Compound & Space group & Case & Method & Result \\
\hline
LuScMn2O6 & P-3m1 & - & PW91 & DOS within ~0.2 eV of EF 0.130 states/eV per atom; spin polarization ratio near the Fermi energy -21.50 %; largest single-site spin moment (m_max) 3.231 Bohr magnetons \\
ordered RuCl2.5Br0.5 & Amm2 & ε_biax = +3% in the (001) plane & r²SCAN+rVV10 & DOS within ~0.2 eV of EF 0.778 states/eV per atom \\